Simulation summary

At the MACE-MPA-0 (machine-learned potential) level, tetragonal HfZrTi2O8 (P422, no. 89) (-3% uniaxial strain along [110]) shows an E_strained − E_unstrained of 4.047 meV per atom and a σ (uniaxial, tension positive) of -4.098 GPa. According to PBE+U, monoclinic KLaZrTiO6 (P2/m, no. 10) (remark: without LO-TO splitting) has a highest Γ-point phonon frequency of 766 1/cm. At the GGA-PBE level, monoclinic V11FeB8 (P2/m, no. 10) shows a lattice parameter a of 5.698 Å, a cell parameter along the b axis of 3.019 Å, a c of 11.38 Å and a cell angle beta (conventional cell) of 90.00 degrees. According to PET-OMAD-S (machine-learned potential), rhombohedral Zn2AsBr (R3m, no. 160) (+0.75% uniaxial strain along [11-20]) has an E_strained − E_unstrained of 0.328 meV per atom and a σ (uniaxial, tension positive) of 0.527 GPa. At the LDA level, trigonal GeTi2C2Sn (P3m1, no. 156) shows a ΔHf of 0.2 eV/atom. According to GGA-PBE, NbCr3C4 (C2/m) (spins ferromagnetic) has a ΔHf of 0.0 eV/atom. At the PET-OMAD-S (machine-learned potential) level, Y2PdInSn4 (P4/mmm) shows a mean atomic volume of 23 Å³ per atom. According to GGA-PBEsol, Y3GeF5 (P-62m) has a ΔHf of -3.1 eV/atom. At the CHGNet 0.3.0+D3(BJ) (machine-learned potential) level, monoclinic NaLiAg2In4S8 (C2, no. 5) (+1.5% biaxial strain in the (001) plane) shows an E_strained − E_unstrained of 0.478 meV per atom and a mean in-plane stress σ∥ (positive = tensile) of 0.189 GPa. At the PW91 level, orthorhombic Sr3CaSe4 (Cmmm, no. 65) (remark: doubtful) shows an average electron effective mass of 0.37 m_0. At the GGA-PBE level, tetragonal Ni4MnC2P (I4/mcm, no. 140) shows a ΔHf of 0.1 eV/atom. At the PBE+D3(BJ) level, hexagonal SnSbF (P-6m2, no. 187) (at 8 GPa) shows a lattice parameter a of 4.412 Å, a c of 3.308 Å, a ρ_calc of 7.727 g/cm3, a mean nearest-neighbour (NN) spacing of 2.710 Å, a minimum distance from F to its nearest neighbors of 2.547 Å and a maximum distance from F to its first-shell neighbors of 2.547 Å.